Simulation summary

Q: What does r2SCAN on r2SCAN+rVV10 geometries give for Sr substituting for Hf paired with an O vacancy at the 180° domain wall on (010) in polar orthorhombic (Pca2₁) Hf₀.₅Zr₀.₅O₂ (with the tetragonal pattern kept and the polar layers in register, cations ordered in planes that alternate along c, charge 0, defect at (0, 0, 0) and (0.25, -0.25, 0.25) of the non-polar parent's cell, 3-fold O site, one defect per 53 Å² of wall) (remark: not checked against measurements; the defect partly reverses its neighbours; the defect changes its form as the wall passes)?
A: The size of its energy difference between the two domains is 0.963 eV.